* tetragonal RaMnSbF(100) (space group #129), 9.0 Å film: hybrid DFT (HSE06) (remark: not the ground state) D(E) averaged from about 0.2 eV below to about 0.2 eV above E_F 0.242 states/eV per atom, spin polarization near the Fermi level 91.75 %, maximum atom-resolved spin moment 4.094 μ_B
* CaMgP (space group I4/mmm): DFT (PBEsol) wavenumber of the lowest-lying optical phonon at the Brillouin zone centre (negative if imaginary) 140.1 cm-1
* rhombohedral Co2AgCu(11-20) (space group #160), 3.9 Å film: DFT (PBEsol) work function Φ 4.40 eV
* tetragonal ZrGaAl2 (space group #123): DFT (r2SCAN) D(E) averaged from about 0.4 eV below to about 0.4 eV above E_F 0.419 states/eV per atom
* rhombohedral Hf2Ta5C7 (space group #166), point defect B_C (site 4 of 4), 14.3% B: hybrid DFT (HSE06) D(E) averaged from about 0.4 eV below to about 0.4 eV above E_F 0.218 states/eV per atom
* orthorhombic TaMnNi5Rh (space group #47): DFT (PBEsol) magnetic moment 0.51 μB per atom
* tetragonal LaFeGe3(100) (space group #107), 4.3 Å film: DFT (PBEsol) mean NN distance 2.554 angstrom, slab thickness d between the centres of the outermost atoms 2.415 angstrom, shortest interatomic contact 2.382 angstrom
* orthorhombic CsLaCdTe3 (space group #63), neutral point defect V_Te (5-fold site), 36-atom cell, from the pure elements: DFT (r2SCAN) E_form 2.58 eV